cubic CrNi2S4 (No. 227) was studied in SevenNet-l3i5 (machine-learned potential), where its VRH shear modulus G equals 17.03 GPa, its Hill Young's modulus E_H equals 47.77 GPa, its stiffness matrix element C11 equals 105.4 GPa, its stiffness matrix element C12 equals 69.98 GPa, its stiffness matrix element C44 equals 16.59 GPa and its Γ-point frequency of the computational cell's topmost phonon branch equals 319.9 cm^-1.